Simulation summary

DFT (r2SCAN) gives substitutional Ru on the Ta site in GdTaO₄ in P2/c, #13 (1 of 4 replaced) (remark: doubtful: it includes the strain energy of another functional's geometry) a substitution energy of 7.84 eV.

PBEsol+D3(BJ) gives K₄Si₂As₃P in Cm, #8 a calculated band gap of 1.02 eV.

TM gives a substitutional As atom in Nb in Im-3m, #229 (12.5% As doping) a density of states within about 0.4 eV of the Fermi level of 0.699 states/eV per atom.

hybrid DFT (HSE06) gives a (010)-oriented SnGe₃Se₃Te surface in Cm, #8 (slab thickness = 4.1 Å) a calculated band gap of 1.48 eV.

DFT (r2SCAN) predicts that the (10-10) surface of Ti2Ru3Ga in P-3m1 (7.4 Å film) has a density of states within about 0.2 eV of the Fermi level of 0.530 states/eV per atom.

hybrid DFT (HSE06) gives a (010)-oriented ZnBi₂O₄ surface in C2/m, #12 (slab thickness = 5.1 Å) an ionization potential of 5.75 eV.

PET-OMat-S (machine-learned potential) predicts that a (010)-oriented V₄Pd surface in Fmmm, #69 (slab thickness = 8.5 Å) has a surface energy of 2.25 J/m².

MACE-MPA-0 (machine-learned potential) gives a neutral Ga vacancy (site 2 of 2) in Sc3Ga3Al2N8 in Cmm2 (32-atom cell, from the pure elements) a defect formation energy of 6.33 eV.

BEEF-vdW predicts that a slab cut parallel to the (110) plane of Mg₈La (roughly 14 Å in thickness, a {100} face of the cubic parent, outermost magnesium substituted with indium) has a work function of 4.21 eV.

r2SCAN+D3(BJ) gives a neutral S vacancy (site 1 of 3) in TiPtS₃Se in Cm, #8 (calculated in a cell of 36 atoms) a calculated widest gap near the Fermi level of 0.409 eV and a calculated gap between filled and empty levels of 0.409 eV.

DFT (LDA) gives a (110)-oriented Sc₅MnCu₄ surface in P4/mmm, #123 (slab thickness = 6.7 Å) a work function of 3.61 eV.

DFT (LDA) predicts that substitutional Re on the Hf site in tetragonal HfO₂ (1 of 16 replaced) (remark: doubtful) has a calculated widest gap near the Fermi level of 2.566 eV. In experiments on undoped HfO2 (monoclinic, P21/c), the band gap is 5.7 eV.

DFT (r2SCAN) predicts that a (110)-oriented FrAt surface in Pm-3m, #221 (slab thickness = 13.2 Å) has a surface energy of 0.13 J/m².

DFT-PBEsol predicts that a (11-20)-oriented HfZrAsP surface in R3m, #160 (slab thickness = 7.3 Å) has a density of states within about 0.2 eV of the Fermi level of 0.416 states/eV per atom.

DFT-PBEsol predicts that a neutral Cu vacancy (site 1 of 2) in Pt₂Cu₃ in C2/m, #12 (calculated in a cell of 30 atoms) has a density of states within about 0.4 eV of the Fermi level of 0.666 states/eV per atom.

hybrid DFT (HSE06) predicts that the (11-20) surface of Sr2SbBr in R-3m (4.7 Å film) has a surface energy of 0.48 J/m².